Calculated properties

Crystal & Symmetry & Method & DOS within ~0.2 eV of E$_{F}$ [states/eV per atom] \\
\hline
trisilver arsenide & Pm$\bar{3}$m, cubic & SCAN & 0.293 \\